Hf2O3(CO3) [P321] / DFT-r2SCAN / density 7.14 g/cm³ / energy above competing phases 197 meV/atom / cohesive energy 6.95 eV/atom
HgBe3O4 [Cm] / r2SCAN+rVV10 / magnetic moment 0.00 μB per atom
AgHg2AlSe4 [I-42m] / r2SCAN+rVV10 / magnetic moment 0.00 μB per atom
Mn2HfSe4 [Cmmm] / DFT-HSE06 / mean altermagnetic splitting in HSE06 0.098 eV
CuCr4VS8(111) surface [Pmma] / DFT-r2SCAN / surface energy 0.88 J/m²
MgV4Pd2 [I4/mmm] / r2SCAN+rVV10 / density 7.32 g/cm³ / energy above competing phases 12 meV/atom / cohesive energy 4.64 eV/atom / states at Fermi level 0.60 per eV per atom
Mg2V3Mo6N12(10-12) surface [P-31m] / DFT-PBEsol / surface energy 2.11 J/m²
Ag3NiNbO5 [P2/c] / r2SCAN+U / formation energy -1.40 eV per atom
NaMoGeP3 [P3m1] / r2SCAN+rVV10 / bulk modulus 70 GPa
NbV2O6 [P21/c] / r2SCAN+U / density 5.01 g/cm³ / energy above competing phases -2 meV/atom
CoPd3S4 [P42/m] / DFT-PBEsol / formation energy -0.35 eV per atom
Hf2Fe3Co [R-3m] / DFT-r2SCAN / formation energy -0.26 eV per atom
ScAl3O6(2-1-13) surface [R3] / DFT-r2SCAN / surface energy 1.87 J/m²
WCo [P4/mmm] / DFT-r2SCAN / formation energy 0.13 eV per atom
Li8Mn3Sn4O15 [C2/m] / r2SCAN+U / bulk modulus 107 GPa
vanadium(IV) fluoride [I4/mmm] / the RPA on the spins' coupling (on r2SCAN+U's orbitals) / lead of parallel spins by the RPA -24 meV per magnetic atom / coupling across one anion by the RPA -6.1 meV
TiNiGe [Pnma] / DFT-r2SCAN / density 7.23 g/cm³ / energy above competing phases 48 meV/atom / cohesive energy 5.11 eV/atom / states at Fermi level 0.12 per eV per atom; vs observed: density 7.11 g/cm³ (NiTiSi type, 293 K, X-ray density, X-ray diffraction)
BeGeO3 [Cmcm] / G0W0@r2SCAN (with r2SCAN's spin-orbit coupling added) / theoretical least direct gap by G0W0 with spin-orbit coupling 5.54 eV / theoretical excess of the least direct gap over the band gap by G0W0 with spin-orbit coupling 0.09 eV
Na3Ni2O6 [C2/m] / DFT-r2SCAN / shear modulus 55 GPa / Young's modulus 141 GPa
Si2BP [I-42d] / DFT-HSE06 / theoretical least direct gap 0.95 eV
Zn2AlO2(AsO4) [Pmn21] / r2SCAN+rVV10 / density 5.29 g/cm³ / energy above competing phases 34 meV/atom / cohesive energy 4.74 eV/atom
Na3PbTi2(CN2)6(10-10) surface [P-31m] / DFT-r2SCAN / surface energy 0.37 J/m²
YBiCoO4(O2) [P-1] / r2SCAN+U+rVV10 / theoretical least direct gap 0.71 eV
NbGe6 [Cmcm] / DFT-r2SCAN / magnetic moment 0.00 μB per atom
strontium hafnium selenide [Cmcm] / r2SCAN+rVV10 / density 6.58 g/cm³ / energy above competing phases 16 meV/atom / cohesive energy 5.21 eV/atom
Ho8Ir24B5 [R-3m] / DFT-r2SCAN / shear modulus 126.9 GPa / Young's modulus 325 GPa
Li6Tc3N6HF2 [P63/mcm] / r2SCAN, at 300 K with vibrations / volume at 300 K with vibrations by r2SCAN 8.81 Å³ per atom
iron mononitride [P63/mmc] / DFT-r2SCAN / magnetic moment 0.00 μB per atom
FeRhO3 [R3c] / r2SCAN+U / gain of a spin spiral over the lowest collinear order 0.0 meV per magnetic atom / share of a twist's cost that competing couplings take away 5 % / angle from collinear of the spiral's nearest spins that turn 0.00 ° / twist of the spin spiral 0 ° per nm
V5Fe10Ga4Si(112) surface [I4/m] / DFT-r2SCAN / work function 4.33 eV
BiPtS3 [Pnma] / r2SCAN+rVV10 / density 8.06 g/cm³ / energy above competing phases 115 meV/atom / cohesive energy 3.93 eV/atom / states at Fermi level 0.55 per eV per atom
Cu3Al20Sb21 [P3] / HSEsol / volume 27.6 Å³ per atom